First-principles data

an O vacancy holding one H in amorphous In-Ga oxide (In:Ga = 2:1), mean over 3 sites with 2 In + 2 Ga around the site / HSE (remark: a learned potential made the glass; not checked against measurements) / energy of reaction per H for incorporation of H from H2 gas into the vacancy, q = 0 before and +1 after filling, EF at CBM (negative = exothermic) -0.71 eV
hydrogen-occupied oxygen vacancy (one H) in a-In-Ga-Zn-O, metal atomic ratio In:Ga:Zn = 1:1:4, averaged over 3 sites with neighbourhood 1 Ga + 2 Zn / HSE (remark: a learned potential made the glass; not checked against measurements) / energy of reaction per H for incorporation of H from H2 gas into the vacancy, q = 0 before and +1 after filling, EF at CBM (negative = exothermic) -0.26 eV / energy of reaction per H for incorporation of H from H2 gas into the vacancy, q = +2 before and +1 after filling, EF at CBM (negative = exothermic) -0.77 eV
H at an O vacancy site in amorphous In Ga oxide with In and Ga in the atomic ratio 1:1, averaged over 3 sites with neighbourhood 2 In + 1 Ga / HSE (remark: a learned potential made the glass; not checked against measurements) / energy of reaction per H for incorporation of H from H2 gas into the vacancy, q = +2 before and +1 after filling, EF at CBM (negative = exothermic) -0.30 eV
an O vacancy holding one H in amorphous InGaZnO4 of low density (5.53 g/cm³), mean over sites / HSE06 (relaxed in HSE06) (remark: a learned potential made the glass; not checked against measurements) / energy of reaction per H for incorporation of H from H2 gas into the vacancy, q = 0 before and +1 after filling, EF at CBM (negative = exothermic) -0.16 eV / energy of reaction per H for incorporation of H from H2 gas into the vacancy, q = +2 before and +1 after filling, EF at CBM (negative = exothermic) -0.65 eV
doubly H-occupied O vacancy in amorphous gallium zinc oxide (Ga/Zn = 2/1), average over sites / r²SCAN (remark: a learned potential made the glass; not checked against measurements) / energy of reaction per H for incorporation of H from H2 gas into the vacancy, q = 0 before and 0 after filling, EF at CBM (negative = exothermic) 0.04 eV / energy of reaction per H for incorporation of H from H2 gas into the vacancy, q = +2 before and 0 after filling, EF at CBM (negative = exothermic) -0.19 eV
O vacancy with two H inside, in amorphous InGaZnO (cation ratio In:Ga:Zn = 1:1:2), average over sites / HISS (remark: a learned potential made the glass; not checked against measurements) / energy of reaction per H for incorporation of H from H2 gas into the vacancy, q = 0 before and 0 after filling, EF at CBM (negative = exothermic) 0.00 eV / energy of reaction per H for incorporation of H from H2 gas into the vacancy, q = +2 before and 0 after filling, EF at CBM (negative = exothermic) -0.63 eV
H at an O vacancy site in amorphous In Ga oxide with In and Ga in the atomic ratio 1:2, average over sites / HSE06 (relaxed in HSE06) (remark: a learned potential made the glass; not checked against measurements) / energy of reaction per H for incorporation of H from H2 gas into the vacancy, q = 0 before and +1 after filling, EF at CBM (negative = exothermic) -0.14 eV / energy of reaction per H for incorporation of H from H2 gas into the vacancy, q = +2 before and +1 after filling, EF at CBM (negative = exothermic) -0.66 eV
hydrogen-occupied oxygen vacancy (one H) in a-In-Ga-Zn-O, metal atomic ratio In:Ga:Zn = 2:1:3, average over sites / HISS (remark: a learned potential made the glass; not checked against measurements) / energy of reaction per H for incorporation of H from H2 gas into the vacancy, q = 0 before and +1 after filling, EF at CBM (negative = exothermic) -0.33 eV / energy of reaction per H for incorporation of H from H2 gas into the vacancy, q = +2 before and +1 after filling, EF at CBM (negative = exothermic) -0.85 eV